First-principles data

[DFT (LDA)] NaSe [P63/mmc]: bulk modulus B_0 = 30 GPa
[EV93] monoclinic Pb₂Cd₂Rb₃Cs [Pm]: electron effective mass = 0.22 m_0
[DSH] rhombohedral HgCa₂I₄ [R3̄m], neutral calcium antisite on the iodine site (site 1 of 2), 28-atom cell: calculated gap between the highest occupied and lowest unoccupied levels = 0.000 eV, maximum local spin moment = 0.048 Bohr magnetons
[DFT-HSE06] tetragonal Pd₉VHf₂ [P4/mmm]: near-Fermi-level density of states (DOS, window half-width ≈ 0.4 eV) = 0.159 states/eV per atom, spin polarization near the Fermi level = 18.15 %, maximum local spin moment = 1.985 Bohr magnetons
[r2SCAN+SOC] tetragonal Mg₂BaGe₂ [I4/mmm], (100) facet, 9.2 Å film: electron work function = 3.0 eV
[HSEsol] tetragonal Zn₄PtY₅ [P4/mmm], (101) facet, 10.4 Å film (remark: doubtful: it includes the strain energy of another functional's geometry): E_surf = 1.4 J m-2
[PBEsol+DMFT] orthorhombic ZnNi₄O₅ [Immm], (001) facet, 21.9 Å film (remark: not the ground state): largest screened d-shell local moment in the paramagnetic phase = 1.907 Bohr magnetons, largest equal-time local magnetic moment of any d shell = 1.933 Bohr magnetons
[DFT (LDA)] gallium fluoride, film with its surfaces parallel to the (101̄0) planes, about 7 Å thick: CBM depth below vacuum = 5.9 eV
[DFT-PBEsol] rhombohedral Al₄PtCo₂Ru [R3̄m], (112̄0) facet, 4.1 Å film: calculated bandgap = 0.0 eV
[SevenNet-0 (machine-learned potential)] Pb3Se2Te [P-3m1], neutral Pb vacancy (next to 6 Se), 24-atom cell, from the pure elements: energy of formation = 1.4 eV
[SevenNet-l3i5 (machine-learned potential)] trigonal Ga₂Ni₂YMg [P3̄m1], (101̄0) facet, 7.2 Å film: E_surf = 1.1 J m-2
[DFT-r2SCAN] Co3PtPd [R3m]: lattice parameter along the a axis = 2.647 Å, lattice constant c = 31.63 Å
[DFT-PBEsol] Hf4CuP [P4/mcc], Pd substituting for Cu, 1 in 4: ΔE_sub = -1.0 eV
[LDA+U] Pb2SnS3, (100) film, about 8 Å thick ({110} on the underlying cubic axes), with Zn for the outermost Pb: calculated minimum direct energy gap = 0.631 eV
[DFT-r2SCAN] tetragonal Sn₂Ag [I4/mmm], gallium substitutional on tin, 1 in 18: lattice parameter along the a axis = 3.159 Å, lattice constant c = 14.14 Å, average distance from the impurity site to the 12 nearest atoms = 3.265 Å, change in average atomic volume = -1.560 %
[DFT-r2SCAN] tetragonal Pd₄YMg₃ [P4/mmm]: near-Fermi-level density of states (DOS, window half-width ≈ 0.4 eV) = 0.377 states/eV per atom
[r2SCAN+D4] orthorhombic RbTe [Pbam], barium substitutional on rubidium, 1 in 16: ΔE_sub = -0.8 eV
[r2SCAN+D3(BJ)] rhombohedral Ti₂MgC [R3̄m], neutral magnesium antisite on the titanium site, 28-atom cell: near-Fermi-level density of states (DOS, window half-width ≈ 0.4 eV) = 0.523 states/eV per atom
[DFT-r2SCAN] monoclinic VTi₃O₈ [P2/m], nitrogen substitutional on oxygen (site 4 of 4), 1 in 32: ΔE_sub = 4.0 eV
[r2SCAN+SOC] monoclinic Pd₈Pt₂Rh [C2/m], (001) facet, 5.9 Å film: electron work function = 5.0 eV
[rev-vdW-DF2] orthorhombic Mo₆W₅Ta [Immm]: near-Fermi-level density of states (DOS, window half-width ≈ 0.4 eV) = 0.489 states/eV per atom
[MVS] SrNiCuZn [R3m], Pt substituting for Ni, 1 in 8: near-Fermi-level density of states (DOS, window half-width ≈ 0.4 eV) = 0.476 states/eV per atom
[DFT-PBEsol] La3BiIn4O12 [Pm]: volume = 14 Å^3/atom
[N12] hexagonal CuPdBa₂P₂ [P6̄m2], neutral vacant barium site, 24-atom cell (remark: doubtful): near-Fermi-level density of states (DOS, window half-width ≈ 0.4 eV) = 0.535 states/eV per atom